LiInO2 (I41/amd), (100) surface, 8.7 Å film / DFT (r2SCAN) / γ<sub>surf</sub> 0.90 J/m²
NiPdSi (F-43m), (110) surface plane, 5.9 Å thick / DFT (PBE) / average nearest-neighbor distance 2.346 Å / slab thickness between the outermost nuclei 3.897 Å / separation of the closest pair of atoms 2.317 Å
orthorhombic TaNi<sub>3</sub>, (100) surface plane, 8.5 Å thick / DFT (PBEsol) / workfunction 4.72 eV
MnP-type CrP (Pnma), (001) surface plane, 8.9 Å thick / DFT (PBE) (remark: doubtful) / density of states within about 0.2 eV of the Fermi energy 1.178 states/eV per atom